Simulation summary

Formula	System	Theory	Remark	O 1s binding energy shift without final-state effects, relative to the O average in the defect-free film [eV]	O 1s binding energy shift without final-state effects, relative to the same atom in the absence of the defect [eV]
amorphous InGaZnO4 (cooled at 270 K/ps)	O atom (bonded to 1 In, 1 Ga and 2 Zn; 3.61 Å from the defect) at an O vacancy holding two H (charge +2; as one H on metal and a hydroxyl; the missing O was bonded to 1 In, 1 Ga and 2 Zn; nearest metals Ga at 1.8 Å, In at 2.1 Å, Zn at 2.4 Å, Zn at 2.5 Å and In at 3.5 Å)	r2SCAN	not checked against measurements; a learned potential made the glass; without the cell's charged background, about 0.2 eV higher per unit of positive charge; with the core hole its sign may differ	-0.48	0.04